Simulation summary

compound & space group & theory & result \\
\hline
AgRbSe$_{3}$U & Cmcm, no. 63 & r2SCAN+rVV10 shifted to the HSE06 gap & refractive index n$_{a}$ at 589 nm 2.82; refractive index along the b axis at 589 nm 2.35; index of refraction along c at a wavelength of 589 nm 2.73 \\
BeCrDy$_{3}$S$_{7}$ & P6$_{3}$, no. 173 & DFT (r2SCAN) & bulk modulus 62 GPa \\
AuInLaSr & F$\bar{4}$3m, no. 216 & DFT (r2SCAN) & reflectivity (450 nm) 51 %; reflectivity (550 nm) 65 %; reflectivity (633 nm) 59 %; reflectivity (650 nm) 59 % \\
Rb$_{2}$Te$_{4}$TlU & P2/m, no. 10 & r2SCAN+rVV10 & 6s-projected local density of states at the Fermi level per eV per thallium atom 0.68; 6p-projected local density of states at the Fermi level per eV per thallium atom 0.019; 6d-projected local density of states at the Fermi level per eV per uranium atom 0.27; 5f-projected local density of states at the Fermi level per eV per uranium atom 0.83; 5s-projected local density of states at the Fermi level per eV per tellurium atom 0.005; 5p-projected local density of states at the Fermi level per eV per tellurium atom 0.44 \\
BaMnBr5 & C2/c & r2SCAN+U+rVV10 & volume per atom 29.4 Å3/atom \\
Bi$_{3}$Rh$_{2}$ & R$\bar{3}$c, no. 167 & DFT (r2SCAN) & imaginary part of the interband dielectric function at 0.5 eV 96; imaginary part of the interband dielectric function at 0.75 eV 59; imaginary part of the interband dielectric function at 1 eV 41; imaginary part of the interband dielectric function at 1.25 eV 40; imaginary part of the interband dielectric function at 1.5 eV 30; imaginary part of the interband dielectric function at 2 eV 21 \\
La3SbO4Cl4 & Pmm2 & DFT (r2SCAN) & volume per atom 19.4 Å3/atom \\
GeLiRh$_{2}$ & Fm$\bar{3}$m, no. 225 & DFT (r2SCAN) & reflectivity (450 nm) 53 %; reflectivity (550 nm) 48 %; reflectivity (633 nm) 50 %; reflectivity (650 nm) 50 % \\
Pd$_{4}$Se$_{2}$Te$_{3}$ & C2/m, no. 12 & DFT (r2SCAN) & 4d-projected local density of states at the Fermi level per eV per palladium atom 0.30; 5s-projected local density of states at the Fermi level per eV per tellurium atom 0.029; 5p-projected local density of states at the Fermi level per eV per tellurium atom 0.50; 4p-projected local density of states at the Fermi level per eV per selenium atom 0.35 \\
C$_{22}$H$_{12}$F$_{8}$N$_{6}$NiO$_{2}$ & P$\bar{1}$, no. 2 & r2SCAN+rVV10 & E$_{hull}$ 315 meV/atom; cohesive energy of the solid 5.20 eV/atom; D$_{calc}$ 2.03 g/cm3 \\
BCa$_{8}$Rh$_{4}$ & Fd$\bar{3}$m, no. 227 & DFT (r2SCAN) & magnetization 0.011 T; P(E$_{F}$) -4 % \\
Cl$_{6}$SnZr & P$\bar{3}$1c, no. 163 & r2SCAN+rVV10 & mean atoms-in-molecules (AIM) charge on Zr 2.42 e; mean atoms-in-molecules (AIM) charge on Sn 1.39 e; mean atoms-in-molecules (AIM) charge on Cl -0.64 e \\